DFT results

Cd10P2O4S9F4 in I-4
functional: hybrid DFT (HSE06)
computed minimum direct band gap: 2.31 eV

Ta3N5 in Cmcm
functional: hybrid DFT (HSE06)
computed minimum direct band gap: 2.48 eV
computed Eg (with SOC): 2.28 eV

Sc2Th2O7 in Fd-3m
functional: DFT (r2SCAN)
volume per atom: 13.6 Å³ per atom

GaIn5Zn6As6Te6 in Pmm2
functional: r2SCAN+rVV10
net magnetization: 0.00 μ_B/atom

Zn12CdMg11O24 in P-3m1
functional: r2SCAN+rVV10
electron DOS mass: 0.30 mₑ
hole DOS mass: 9.34 mₑ
minimum energy separation to the next conduction band for states near the CBM: 1.23 eV
lightest principal electron mass: 0.30 mₑ
m*e along the heaviest axis: 0.31 mₑ
energy of the lowest opposite-spin conduction state above the conduction band minimum: 0.00 eV

TeSeO4 in P2_1
functional: r2SCAN+rVV10
volumetric mass density: 5.32 g/cm³
energy of cohesion: 3.68 eV atom⁻¹
expt.: TeSeO4 (Cc): density 4.927 g/cm³ (X-ray diffraction)

Cu2SbS in P-3m1
functional: DFT (r2SCAN)
volume per atom: 19.3 Å³ per atom

MnFe3Ga in P21/m
functional: DFT (r2SCAN)
largest atom-resolved magnetic moment: 3.38 Bohr magnetons
μ0M: 2.05 T
absolute value of the spin polarization at EF: 28 %
energy change from FM to the most stable non-FM ordering: 71 meV per magnetic atom